trigonal ordered Cd0.875Hg0.125S0.25Se0.75 (P3m1, trigonal), neutral Cd vacancy (site 2 of 3), supercell size: 32 atoms
functional: GGA-PBEsol
remark: doubtful: the moment doesn't fit the electron count, so bands are partly filled on this k-mesh
total magnetic moment per cell: 0.520 Bohr magnetons
maximum site-projected spin moment: 0.076 Bohr magnetons

orthorhombic germanium(IV) sulfide (Fdd2, orthorhombic), vanadium dopant on a Ge site (site 1 of 2), 1/12 substitution
functional: r²SCAN
remark: doubtful: it relaxed to a cell whose proportions differ from the given one's by over 8%
total magnetic moment per cell: 1 Bohr magnetons
maximum site-projected spin moment: 0.941 Bohr magnetons

triclinic iron(III) arsenate (P-1, triclinic), neutral interstitial Li, supercell size: 36 atoms
functional: GGA-PBEsol
remark: doubtful
total magnetic moment per cell: 0.086 Bohr magnetons
maximum site-projected spin moment: 3.710 Bohr magnetons

monoclinic RuAsSe (P21, monoclinic), C dopant on an As site (site 1 of 2), 1/12 substitution
functional: GGA-PBEsol
remark: doubtful
total magnetic moment per cell: 0.314 Bohr magnetons
maximum site-projected spin moment: 0.069 Bohr magnetons

orthorhombic magnesium germanium nitride, Sc dopant on a Ge site, 1/8 substitution
functional: r2SCAN+rVV10
total magnetic moment per cell: 0.926 Bohr magnetons
maximum site-projected spin moment: 0.202 Bohr magnetons

tau-manganese aluminum, Cd dopant on an Al site, 1/16 substitution
functional: TASK
remark: doubtful
total magnetic moment per cell: 54.84 Bohr magnetons

trigonal Pb3TiSn2O9 (P3m1, trigonal), In dopant on a Pb site (site 3 of 3), 1/6 substitution
functional: r²SCAN
remark: doubtful: the moment doesn't fit the electron count, so bands are partly filled on this k-mesh
total magnetic moment per cell: 0.518 Bohr magnetons
maximum site-projected spin moment: 0.232 Bohr magnetons

MgAl2O4 (I41/amd), Pd substituting for Mg, 1 in 4
functional: HSE06
total magnetic moment per cell: 2 Bohr magnetons
maximum site-projected spin moment: 1.313 Bohr magnetons

monoclinic ordered Ga0.375Al0.625As (Pm, monoclinic), neutral As vacancy (site 3 of 8), supercell size: 32 atoms
functional: rSCAN
total magnetic moment per cell: 0.939 Bohr magnetons
maximum site-projected spin moment: 0.082 Bohr magnetons

orthorhombic lead tetroxide (Pbam, orthorhombic), B dopant on an O site (4-fold site), 1/16 substitution
functional: r²SCAN
total magnetic moment per cell: 1 Bohr magnetons
maximum site-projected spin moment: 0.309 Bohr magnetons

trigonal NaNiO6I (P312, trigonal), neutral interstitial I, supercell size: 27 atoms
functional: GGA-PBEsol
total magnetic moment per cell: 1 Bohr magnetons
maximum site-projected spin moment: 0.733 Bohr magnetons

β-GaSe (P63/mmc), Bi substituting for Se, 1 in 16
functional: rSCAN
remark: doubtful
total magnetic moment per cell: 0.392 Bohr magnetons
maximum site-projected spin moment: 0.148 Bohr magnetons

magnesium metasilicate post-perovskite, Ti dopant on a Mg site, 1/10 substitution
functional: GGA-PBEsol
total magnetic moment per cell: 2 Bohr magnetons

rhombohedral KRhTe2 (R3m, rhombohedral), Sn dopant on a Rh site, 1/7 substitution
functional: r²SCAN
remark: doubtful: the moment doesn't fit the electron count, so bands are partly filled on this k-mesh
total magnetic moment per cell: 0.798 Bohr magnetons
maximum site-projected spin moment: 0.080 Bohr magnetons

rhombohedral Y7CoI12 (R-3, rhombohedral), neutral I vacancy (site 1 of 2), supercell size: 40 atoms
functional: r2SCANh
total magnetic moment per cell: 1 Bohr magnetons
maximum site-projected spin moment: 0.352 Bohr magnetons

trigonal ordered Sc0.375Ga0.25Al0.375N (P3m1, trigonal), neutral Al vacancy (site 3 of 3), supercell size: 64 atoms
functional: LDA
remark: doubtful: the moment doesn't fit the electron count, so bands are partly filled on this k-mesh
total magnetic moment per cell: 1.414 Bohr magnetons
maximum site-projected spin moment: 0.522 Bohr magnetons

indium(III) arsenide, Mn dopant on an In site, 25% Mn doping
functional: r2SCAN+SOC
total magnetic moment per cell: 4.005 Bohr magnetons
maximum site-projected spin moment: 4.045 Bohr magnetons
maximum absolute site-resolved orbital moment m_orb: 0.008 Bohr magnetons

spinel nickel orthogermanate, Se dopant on a Ge site, 1/8 substitution
functional: r²SCAN
total magnetic moment per cell: 32 Bohr magnetons
maximum site-projected spin moment: 1.678 Bohr magnetons

CrRhPt14 (P4/mmm), neutral Pt vacancy (site 2 of 5), 32-atom cell
functional: GGA-PBEsol
remark: doubtful
total magnetic moment per cell: 4.813 Bohr magnetons
maximum site-projected spin moment: 2.666 Bohr magnetons

α-PbO2-type calcium dichloride, Sc dopant on a Ca site, 1/8 substitution
functional: r2SCAN+D3(BJ)-ATM
total magnetic moment per cell: 1 Bohr magnetons
maximum site-projected spin moment: 0.735 Bohr magnetons

monoclinic La2CrO6 (C2/c, monoclinic), Cl dopant on an O site (site 3 of 3), 1/24 substitution
functional: SCAN+rVV10
total magnetic moment per cell: 0.999 Bohr magnetons
maximum site-projected spin moment: 0.899 Bohr magnetons

tetragonal gadolinium orthovanadate (I41/amd, tetragonal), Zr dopant on a vanadium site, 16.7% Zr doping
functional: N12
total magnetic moment per cell: 41 Bohr magnetons
maximum site-projected spin moment: 6.752 Bohr magnetons

L12 Pd3Sn, Re dopant on a Pd site, 1/24 substitution
functional: CAM-B3LYP
remark: doubtful: the run may have ended in a false, metastable or unconverged electronic or spin state
total magnetic moment per cell: 0.250 Bohr magnetons
maximum site-projected spin moment: 0.086 Bohr magnetons

rhombohedral RbCrSe2 (R-3m, rhombohedral), neutral interstitial Li, supercell size: 28 atoms
functional: LAK
total magnetic moment per cell: 22 Bohr magnetons
maximum site-projected spin moment: 3.367 Bohr magnetons

TcCl3 (R-3m), Te substituting for Cl (site 2 of 3), 1 in 18
functional: DD-PBE0
total magnetic moment per cell: 1 Bohr magnetons
maximum site-projected spin moment: 1.232 Bohr magnetons

GaAl2As3 (P63mc), Si substituting for As (next to 4 Al), 1 in 24
functional: r²SCAN
remark: doubtful: the moment doesn't fit the electron count, so bands are partly filled on this k-mesh
total magnetic moment per cell: 0.556 Bohr magnetons
maximum site-projected spin moment: 0.118 Bohr magnetons

monoclinic FePd2Ni7 (P2/m, monoclinic), Cu dopant on a Pd site, 1/6 substitution
functional: HSE06
remark: doubtful: the cells may be in different spin or electronic states, so their differences needn't come from the stated change
total magnetic moment per cell: 29.71 Bohr magnetons

monoclinic CaV2O5 (P21/m, monoclinic), Bi dopant on a Ca site, 1/4 substitution
functional: r²SCAN
remark: doubtful
total magnetic moment per cell: 0.040 Bohr magnetons
maximum site-projected spin moment: 0.952 Bohr magnetons

palmierite-type strontium orthovanadate, Nb dopant on a Sr site (10-fold site), 1/6 substitution
functional: DD-r2SCANH
total magnetic moment per cell: 3 Bohr magnetons
maximum site-projected spin moment: 2.090 Bohr magnetons

fergusonite LaNbO4 (C2/c), Pb substituting for Nb, 1 in 4
functional: mTASK
total magnetic moment per cell: 1 Bohr magnetons
maximum site-projected spin moment: 0.198 Bohr magnetons

orthorhombic zinc selenite (Pnma, orthorhombic), Bi dopant on a Zn site, 1/8 substitution
functional: GGA-PBEsol
total magnetic moment per cell: 1 Bohr magnetons
maximum site-projected spin moment: 0.136 Bohr magnetons

Ga3Al4BN8 (Cm), neutral Al vacancy (site 3 of 3), 32-atom cell
functional: GGA-PBEsol
remark: doubtful: the cell, or its vacuum, may be too small for this result
total magnetic moment per cell: 1 Bohr magnetons
maximum site-projected spin moment: 0.348 Bohr magnetons